Compound & Space group & System & Theory & Bader charge of Hg at the site nearest the fault plane [e] & d$_{NN}$(Hg), site closest to fault plane [angstrom] & Q$_{Bader}$(Hg), far from the fault [e] & d$_{NN}$(Hg) far from the fault [angstrom] & Relaxation volume far from the fault [Å^3] \\
\hline
ZnTe (zinc telluride) & #216 & Hg substituting for Zn at the (111) coherent twin boundary, rotation-type twin, total supercell charge 0 & r²SCAN & 0.16 & 2.805 & 0.16 & 2.802 & 12.3 \\
ZnO (zinc monoxide) & #186 & Hg_Zn at the (11$\bar{2}$0) prismatic stacking fault, shift vector 1/2[1$\bar{1}$01], supercell charge 0 & r²SCAN & 0.94 & 2.099 & 0.92 & 2.226 & 9.5 \\